First-principles data

Within r²SCAN + SOC, Sr2GaGeP in P21/m (remark: The undoped crystal's own electrons and holes change the coefficient by 10 μV/K or more up to 10¹⁸ per cm³ at 300 K, up to 10¹⁹ at 600 K and up to 10²⁰ at 900 K, and the second set's often at heavier doping and lower temperature too. Those values hang on the gap, and on giving electrons and holes the same relaxation time. r2SCAN usually makes a gap too narrow. HSE06 gives these bands a gap of 0.39 eV) is found to have a thermopower of the undoped material at 300 K assuming DOS-proportional scattering of 259 uV/K, a thermopower of the undoped material at 600 K assuming DOS-proportional scattering of 158 uV/K and a thermopower of the undoped material at 900 K assuming DOS-proportional scattering of 120 uV/K.
Li2SrTa2O7 in I4/mmm was studied in DFT (r2SCAN) (remark: without LO-TO splitting), where its highest optical phonon frequency at Γ equals 788 cm⁻¹.
AgScCr2O8 in I-4m2 was studied in DFT (r2SCAN), where its highest lattice vibrational frequency equals 989 cm⁻¹, its maximum longitudinal phonon frequency at the Gamma point equals 967 cm⁻¹, its DOS-weighted average phonon frequency ωav equals 379 cm⁻¹, its equivalent Debye temperature for the first phonon frequency moment equals 726 K, its largest frequency gap in the phonon band structure equals 357 cm⁻¹ and its zero-point vibrational energy (ZPVE) equals 70.4 meV per atom.
SmNiSi2 in Cmcm was studied in DFT (r2SCAN), where its RMS Fermi speed equals 0.61 ×10⁶ m/s, its ħω_ln equals 21 meV, its α²F(ω)/ω-weighted RMS phonon energy equals 26 meV, its product λ⟨ω²⟩ of electron-phonon coupling strength and mean-square phonon energy equals 270 meV², its phonon energy at 50% of the integrated e-ph coupling strength λ equals 20 meV and its maximum phonon energy equals 50 meV.